Computed values

Calculations on TbPS4 (space group I41/acd) with HSE (remark: 4f moments left out) yield a net spin moment of 0.00 μB/atom. Calculations on Ca7CdGe16O40 (space group Cm) with r2SCANh yield a net spin moment of 0.00 μB/atom. With r²SCAN, we obtain for Sc17Mo3TcO36 (space group P1) (remark: the magnetic order is undecided) a net spin moment of 0.00 μB/atom. With HSE, we obtain for FeTiTaO6 (space group P42nm) a net spin moment of 0.00 μB/atom. Calculations on BaPd4B (space group Pnma) with MS2 yield a net spin moment of 0.00 μB/atom. With r²SCAN, we obtain for AgAlTeS (space group Cc) a net spin moment of 0.00 μB/atom. Calculations on Fe7Al (space group I4/mmm) with r2SCAN+rVV10 yield a net spin moment of 2.19 μB/atom. With r2SCAN+U, we obtain for Mn5Fe4O12 (space group P-1) a net spin moment of 0.14 μB/atom. Calculations on BaAuO2 (space group C2/m) with r²SCAN yield a net spin moment of 0.00 μB/atom. With r2SCAN+U, we obtain for Li3W4O4(PO4)5 (space group Cc) (remark: the magnetic order is undecided) a net spin moment of 0.11 μB/atom. With r²SCAN, we obtain for Tm2MgTiO6 (space group P21/c) (remark: 4f moments left out) a net spin moment of 0.00 μB/atom. With r2SCANh, we obtain for laihunite (Fe3Si2O8) a net spin moment of 0.00 μB/atom.